First-principles data

amorphous In-Ga-Zn oxide (In:Ga:Zn = 1:1:2), O atom (neighbours Zn at 1.95 Å (which has 4 O), In at 2.18 Å (4 O), In at 2.19 Å (6 O), In at 2.23 Å (5 O); 2.85 Å from the defect) at an O vacancy (charge +1; the missing O was bonded to 2 In and 2 Zn; nearest metals Zn at 1.9 Å, In at 2.0 Å, In at 2.5 Å, Zn at 3.0 Å and Ga at 3.4 Å) by LAK on r²SCAN geometries (remark: a learned potential made the glass; this form is never the stable one in HSE06) -> net s spin on the atom (in its PAW sphere) 0.006 electrons, net p spin on the atom (in its PAW sphere) 0.053 electrons
InGaZnO4 (amorphous, low density, 5.24 g/cm³), In atom (neighbours O at 2.14, 2.18, 2.22, 2.23, 2.27 and 2.51 Å; nearest metal Ga at 2.97 Å; 5.29 Å from the defect) at an O vacancy (charge +1; the missing O was bonded to 1 Ga and 2 Zn; nearest metals Ga at 1.8 Å, Zn at 2.0 Å, Zn at 2.2 Å, Zn at 3.0 Å and Ga at 3.6 Å) by LAK on r²SCAN geometries (remark: a learned potential made the glass; this form is never the stable one in HSE06) -> net s spin on the atom (in its PAW sphere) 0.002 electrons, net p spin on the atom (in its PAW sphere) 0.000 electrons, net d spin on the atom (in its PAW sphere) 0.000 electrons